First-principles data

Compound, Symmetry, System, Theory, Remark, net magnetic moment μ [Bohr magnetons per atom]
VPd6In, P4/mmm, external pressure of 2.5 GPa, r2SCAN+D3(BJ), -, 0.14
RuAgCo, Pmm2, -, vdW-DF2, -, 0.63
Rh5Fe, P4/mmm, at 5 GPa, DFT (r2SCAN), not the ground state, 0.53
V2CoNi2Si4, P3m1, -, r2SCAN+SOC, -, 0.17
Ta2WMoCo8, P3m1, -, DFT (r2SCAN), -, 1.18
MoTaSeTe3, P3m1, -, optB86b-vdW, -, 0.03
ScPt2Co, P4/mmm, -, DFT-PBEsol, -, 0.39
Sr2NiO3I, P4/nmm, -, hybrid DFT (HSE06), -, 0.14